DFT results

We ran HSE on zinc hafnium nitride (ZnHfN₂) in No. 141 and found that its calculated band gap is 2.1 eV. When K5AgO2Te in P4/mmm is calculated with HSE, the calculated band gap is 2.6 eV. We ran HSE on Ce3MgAlS7 in P63 and found that its calculated band gap is 3.2 eV. When potassium americium oxide (K₃AmO₄) in No. 13 is calculated with HSE, the calculated band gap is 2.1 eV. When barium platinum sulfide (BaPt₂S₄) in No. 11 is calculated with GW (G₀W₀@r2SCAN), the calculated band gap is 2.2 eV. When SeBr₃Cl in No. 31 is calculated with HSE, the calculated band gap is 2.2 eV. When Ba6N3Br2Cl in C2/m is calculated with HSE, the calculated band gap is 1.9 eV. When zincblende beryllium monosulfide is calculated with HSE, the calculated band gap is 4.1 eV. Experiment gives it a band gap of 5.5 eV. When C₁₂H₁₇N₄O₆P in No. 31 is calculated with r2SCAN+rVV10, the calculated band gap is 3.0 eV. We ran r²SCAN on intermetallic UOs₂Zn₂₀ in No. 227 and found that its calculated band gap is 0.0 eV. When RbAsBr₄ in No. 63 is calculated with HSE, the calculated band gap is 1.1 eV. When titanium vanadium oxide (Ti₂VO₅) in No. 63 is calculated with HSE, the calculated band gap is 0.0 eV. We ran HSE on calcium iridium nitride (Ca₂IrN₂) in No. 139 and found that its calculated band gap is 0.0 eV. When AmSF in No. 129 is calculated with HSE, the calculated band gap is 1.3 eV. When NaCu2SbCl6 in R-3 is calculated with HSE, the calculated band gap is 3.2 eV. When iron palladium antimonide (Fe₂Pd₆Sb) in No. 69 is calculated with r²SCAN, the calculated band gap is 0.0 eV.